Calculated properties

Task: estimate the vdW-DF-C09 result for Sb₃GaS₄Te₂ in Cm.
Answer: electron effective mass 0.21 m0

Task: estimate the DFT (PBE) result for a neutral Si-site vacancy (site 2 of 2) in α-Si₃N₄ (28-atom cell).
Answer: net μ_spin per cell 4 Bohr magnetons and maximum site-projected spin moment 0.602 Bohr magnetons

Q: What does DFT (PBEsol) give for the (112̄0) face of CuBi in P6₃/mmc (6.5 Å film)?
A: The average distance from each atom to its closest neighbor is 2.654 Å, the z_max − z_min of the slab's atomic positions is 4.362 Å and the shortest interatomic distance d_min is 2.545 Å.

Task: estimate the DFT (PBE) result for a neutral Ti-on-Si antisite defect (next to 5 Si, 2 Ta and 3 Ti) in TiTa₂Ge₂Si₄ in C2 (27-atom cell).
Answer: D(E) averaged from about 0.4 eV below to about 0.4 eV above EF 0.364 states/eV per atom

Task: estimate the DFT (PBEsol) result for a neutral Si-site vacancy (site 2 of 2) in ordered Ge₀.₂₅Si₀.₇₅O₂ in Cmmm (24-atom cell).
Answer: average outward displacement of the defect's nearest neighbors 0.101 Å and displacement d_max of the most displaced host atom 0.121 Å

Q: What does revPBE give for the (111) face of fcc Au (11.8 Å film)?
A: The γ_surf is 0.88 J/m².
When Au (fcc, Fm-3m) is measured, the mean surface energy is 1.4 J/m².

Q: What does DFT (r2SCAN) give for the (100) face of PtAl₂ in I4/mcm (15.2 Å film)?
A: The γ_surf is 1.51 J/m².

Q: What does DFT (r2SCAN) give for the (110) face of CsCl-type KI (12.3 Å film)?
A: The electron affinity χ is 1.53 eV.
Experiment gives KI (Fm-3m) an electron affinity of 1.1 eV.